DFT results

r2SCAN+SOC gives PdCuGa2 in P4/mmm an average volume per atom of 14.0 A^3/atom. PBEsol gives K₄NiO₄ in C2/m (FM spin arrangement) an average volume per atom of 17.2 A^3/atom.